Simulation summary

Task: estimate the r2SCAN result for tetragonal PbAlAg2La (space group I41/amd).
Answer: density 8.247 g/cm³, mean distance to the nearest neighbour 2.786 Å, lattice constant a 6.533 Å and lattice constant c 22.22 Å

Task: estimate the MACE-MPA-0 (machine-learned potential) result for monoclinic Ti5Se3S (space group Cm).
Answer: volume 17.9 Å³ per atom

Q: What does MACE-MPA-0 (machine-learned potential) give for RhPt5Ru4 (space group P4/mmm) (remark: without LO-TO splitting)?
A: The highest zone-center phonon is 188 cm⁻¹.

Q: What does PET-MAD-S 1.6 (machine-learned potential) give for tetragonal Cd4PbSe5 (space group I4/mmm) (remark: without LO-TO splitting)?
A: The highest zone-center phonon is 173 cm⁻¹.

Q: What does PET-OMat-S (machine-learned potential) give for monoclinic IrCaSr2S6 (space group P21/c)?
A: The bulk modulus is 50 GPa.

Task: estimate the PBEsol result for tetragonal Ni3Fe2V (space group P4/mmm).
Answer: formation energy -0.10 eV per atom

Task: estimate the PET-OMat-S (machine-learned potential) result for tetragonal ZnMnZr2 (space group P4/mmm) (at a pressure of 7.5 GPa).
Answer: volume 16.4 Å³ per atom

Q: What does PET-OMat-S (machine-learned potential) give for monoclinic ordered Ba0.5Sr0.5Mg2O3 (space group C2/m)?
A: The volume is 12.7 Å³ per atom.